Computed values

hybrid DFT (HSE06) gives the (100) facet of Sr5S4Se (C2/m) (6.1 Å film) a calculated bandgap of 1.28 eV.
hybrid DFT (HSE06) predicts that the (100) facet of SnPbS2 (Pmmn) (6.2 Å film) has a calculated bandgap of 0.00 eV. In experiments on bulk SnPbS2 (Pnma), the optical gap is 1.05 eV.
hybrid DFT (HSE06) predicts that Al4Au2PtPdCa2 (Amm2) has a calculated bandgap of 0.00 eV.
r²SCAN+SOC gives the (110) facet of Zn2PdTi (F-43m) (10.8 Å film) a calculated bandgap of 0.00 eV.
HSE06+D3 predicts that a sheet of Y2GeCl2 (R-3m) (1 layer) has a calculated bandgap of 0.60 eV.
hybrid DFT (HSE06) predicts that the (11-20) surface of Mg2InN (R-3m) (8.0 Å film) has a calculated bandgap of 0.00 eV.
HSEsol predicts that MgCd2SSe2 (Immm) has a calculated bandgap of 0.97 eV.
DFT (PBEsol) gives the (10-10) facet of Ga2Ni3Sc (P6_3/mmc) (7.0 Å film) a calculated bandgap of 0.00 eV.
TASK gives a (100) thin film of Al2BP3 (about 7 Å thick (on the ordered crystal's own axes)) a calculated bandgap of 1.40 eV.
SCAN gives La4Pt4MgIn (P4/m) a calculated bandgap of 0.00 eV.
hybrid DFT (HSE06) gives PdPtMg4Ge2 (P-6m2) a calculated bandgap of 0.00 eV.
evGW0@r²SCAN predicts that BeNa2SiSe4 (I-4) has a calculated bandgap of 4.47 eV.
DFT (PBEsol) predicts that the (110) facet of AlInTi2 (P4/mmm) (4.1 Å film) has a calculated bandgap of 0.00 eV.
hybrid DFT (HSE06) gives the (10-11) surface of Li2SrAg2P2 (R-3m) (3.7 Å film) a calculated bandgap of 0.64 eV.
hybrid DFT (HSE06) gives Ga2Al3As3Sb2 (I-4m2) a calculated bandgap of 1.53 eV.
HISS gives the (001) facet of Pb2O3 (P2_1/c) (10.8 Å film) a calculated bandgap of 2.34 eV.
HSE06+D3(BJ) predicts that a freestanding sheet of SnZrS2Se2 (Pmn2_1) (1 layer) has a calculated bandgap of 0.85 eV.
DFT (r2SCAN) gives LaCeCoNiN (Imma) a calculated bandgap of 0.00 eV.
HISS predicts that In3Ga2P2As3 (Cm) has a calculated bandgap of 1.32 eV.
r²SCAN+D3(BJ)-ATM predicts that the (11-20) surface of CaCdPH (P63mc) (10.5 Å film) has a calculated bandgap of 1.65 eV.
hybrid DFT (HSE06) predicts that the (100) facet of Rb2SiH5F (I4mm) (5.7 Å film) has a calculated bandgap of 3.60 eV.
PBEsol0 gives Mn2SeSO8 (Amm2) a calculated bandgap of 4.17 eV.
DFT (r2SCAN) gives Ga2NbTa2 (P4/mbm) a calculated bandgap of 0.00 eV.
DFT (r2SCAN) gives Zn2SrF6 (C2/m) a calculated bandgap of 5.18 eV.